[LAK on r2SCAN geometries] amorphous In-Ga-Zn oxide (In:Ga:Zn = 1:1:2), O atom (bonded to 1 Ga and 2 Zn; to 1 Ga and 3 Zn without the defect; 1.65 Å from the defect) at interstitial H (charge +1; as a hydroxyl; nearest metals Zn at 2.4 Å, Zn at 2.6 Å, Zn at 2.8 Å, Ga at 2.9 Å and In at 3.0 Å) (remark: such values missed their lab check; a learned potential made the glass; includes a lasting rearrangement of the glass; the sign means little, as η is near 1): quadrupole coupling C_Q of ¹⁷O = 2.78 MHz
[one-shot HSE06 on r2SCAN+rVV10 orbitals and geometries] a free-standing (011) film of 8 cation layers cut from polar orthorhombic (Pca21) Hf0.5Zr0.5O2, polar axis c, Hf and Zr in alternate planes, at -3% biaxial strain, bare (remark: not checked against measurements; includes the effect of the field from its faces' net charge; it may have no barrier to the lower form; only metastable): excess energy per surface area (mean of both faces, relative to the equally strained crystal) = 1.955 J/m², energy relative to the bulk monoclinic (P21/c) phase without strain = 679.0 meV per cation
[HSE06] cubic indium oxide, vacancy–Mg complex (V_In–Mg_In), first In site 6-coordinate by O, mean 2.18 Å, second In site 6-coordinate by O, mean 2.19 Å, spin-only moments 3 μB (charge +1) and 2 μB (charge 0) (remark: the same atoms are lower as another defect; the carrier changes its orbital on the way; the host also self-traps holes; from an extrapolated curve; such barriers missed their lab check, and real ones can be far lower): classical capture barrier from the configuration-coordinate curves (hole capture at charge 0) = 0.00 eV
[HSE06 on r2SCAN geometries] amorphous In-Ga-Zn oxide (In:Ga:Zn = 5:1:6), In atom (bonded to 5 O at 2.10 to 2.21 Å), defect-free, quenched sample 7 (remark: such values missed their lab check, which had only other elements; a learned potential made the glass): quadrupole coupling C_Q of ¹¹⁵In = 137 MHz